r2SCAN run on SiO2 [Ibam], Ga substituting for Si (site 1 of 2), 1 in 18 finished: total magnetic moment per cell = 1 μB, highest spin moment of any atom = 0.151 μB
SevenNet-l3i5+D3(BJ) (machine-learned potential) run on YHOSe(100) [P21/m, #11], 10.3 Å thin film finished: E_surf = 0.62 J m⁻²
HSE06 run on GaAl4P4As [Cm], (010) surface, 3.9 Å film finished: valence band maximum below the vacuum level = 6.38 eV
SCAN+rVV10 run on AgAlS2 [P3m1] finished: calculated width of the largest electronic gap close to E_F = 2.314 eV, calculated E_LUMO − E_HOMO = 2.314 eV [lab value: AgAlS2 (chalcopyrite, I-42d): band gap = 3.13 eV]